Simulation summary

As1 I4 P3 Te4 (space group P3m1) by r²SCAN+rVV10 (remark: doubtful: it includes the strain energy of another functional's geometry) => energy of mixing ΔE_mix (reference states: TeAsI and TePI, both in space group P3m1) -0.131 meV atom⁻¹